Calculated properties

## clean monoclinic HfO₂(001), ordered monolayer of the carboxylic acid C3H6O2 (R-COOH → RCOO* + H*, R = ethyl, H* on a surface anion), areal density 2.53 nm⁻², 2-molecule supercell
BEEF-vdW on rev-vdW-DF2 geometries results
remark: this kind of calculation missed its lab check; such changes were mostly too negative; includes a rearrangement of the surface
ΔWF upon coating (vacuum-level offset, band bending not included): -1.69 eV

## reaction WO₂H₂⁺(g) → W(O)H₂(g) + O⁺(g)
ωB97M-V//ωB97X-D3(BJ) results
remark: not checked against measurements
ΔE of dissociation at 0 K: 9.37 eV

## Ni(CO)4 adsorbed on Al/Ni-terminated NiAl(110) precovered with 6.4 CO per nm², 0.94 nm² cell
rev-vdW-DF2 results
remark: this method missed its lab check on clean surfaces; it binds differently on the clean surface
weakening of adsorption relative to the clean surface (positive if weaker): 0.21 eV

## freestanding (110)-oriented tetragonal ZrO₂ (P42/nmc) thin film with a thickness of 6 cation layers, HF adsorbed on both surfaces at 1 per 26 Å² each, indexed to lattice parameters 3.6, 3.6 and 5.2 Å
r2SCAN+rVV10 results
remark: not checked against measurements; it may have no barrier to the lower form; only metastable
in-plane polar displacement of cations relative to anions at the film centre (magnitude): 0.029 Å
mid-film cation–anion polar displacement (out-of-plane magnitude): 0.000 Å

## amorphous 1:3:2 indium-gallium-zinc oxide, O atom (bonded to 1 In, 1 Ga and 1 Zn; 2.62 Å from the defect) at an O vacancy (charge +2; the missing O was bonded to 2 In and 2 Zn; nearest metals In at 2.0 Å, In at 2.2 Å, Zn at 2.7 Å, Zn at 3.2 Å and Zn at 3.7 Å)
HSE06 on r2SCAN geometries results
remark: such values missed their lab check; a learned potential made the glass
NQCC C_Q for ¹⁷O: 6.16 MHz

## amorphous oxide of In and Zn in the atomic ratio 1:5, Zn atom (bonded to 4 O; 2.50 Å from the defect) at an O vacancy holding two H (charge +2; as one H on metal and a hydroxyl; the missing O was bonded to 1 In and 3 Zn; nearest metals Zn at 1.9 Å, Zn at 2.2 Å, In at 2.3 Å, Zn at 2.8 Å and Zn at 3.1 Å)
HSE06 on r2SCAN geometries results
remark: such values missed their lab check; a learned potential made the glass
zinc-67 quadrupolar coupling C_Q: -21.7 MHz

## bare (110) face of molybdenum, reaction Mo(NMe2)4 → C8H23MoN4* + H* (by C-H scission; Mo(NMe2)4 = tetrakis(dimethylamido)molybdenum) at a full inhibitor layer of acetic acid (bound by AcOH → C2H3O* + O* + ½ H2; 3.9 per nm²), cell footprint 1.54 nm², gas pressure set to 10 Pa
transition-state theory on rev-vdW-DF2//r2SCAN+rVV10 results
remark: not checked against measurements; a product has no bond to the surface, and might desorb; an unconfirmed saddle; with estimated vibrations
log10 of the rate constant of the reverse reaction in s⁻¹ at 250 °C: 5.9

## hafnon (hafnium(IV) silicate), (N_O + Hᵢ) complex, charge +1, spin 1/2, about C1 symmetry, nucleus: O with 1 Si at 1.64 Å and 2 Hf at 2.12 to 2.31 Å, 2.77 Å from the atom with the most spin
PBEsol on HSE06 geometries results
remark: this charge is never the stable one
¹⁷O Fermi contact term: -4.12 MHz
uniaxial hyperfine constant b of the oxygen-17 nucleus (A∥ = a + 2b): -6.13 MHz
Voronoi atomic spin population ρ: 0.037 electrons

## HfSi (hafnium monosilicide) in Pnma, orthorhombic, (111) slab, outer planes as cut: Si/Hf/Hf/Si at depths of 0.0/0.3/0.6/0.9 Å, axes: 6.9 × 3.8 × 5.2 Å
rev-vdW-DF2 results
remark: not checked against measurements
surface energy per unit area: 2.36 J m-2

## amorphous WO₃ with 4.1 OH/nm² (model of the native oxide on W), reaction HfCp2Me2 → Hf(C5H5)2Me* + Me* (HfCp2Me2 = bis(cyclopentadienyl)dimethylhafnium), cell footprint 1.46 nm², gas pressure set to 10 Pa
transition-state theory on optB88-vdW//r2SCAN+rVV10 results
remark: r2SCAN+rVV10 missed its lab check on sticking probabilities; one patch of a glass that a learned potential made; with estimated vibrations
common logarithm of the forward reaction rate coefficient (per second, from the adsorbed state) at 250 °C: 6.2

## Al₃Sc (scandium trialuminide), (223) slab, L12 structure, unreconstructed, vicinal to (111), lowest-energy edge termination in PBEsol at midway chemical potentials, whose least coordinated atom is Sc with 7 neighbours, with 0.33 more Sc atoms per period than the crystal and its terraces would have
r2SCAN+rVV10 on rescaled PBEsol geometries results
remark: not checked against measurements
electron work function: 4.14 eV

## wurtzite AlN alloyed with In and Gd at 12.5% and 12.5% of the cation sites, respectively, zero stress, one Al₃₆In₆Gd₆N₄₈ special quasirandom structure (SQS), single-domain
HSE results
remark: not checked against measurements
e33: 1.58 C m⁻²
e31: -0.65 C m⁻²
e15: -0.40 C m⁻²
thin-film piezoelectric stress constant e31,f (clamped): -1.26 C m⁻²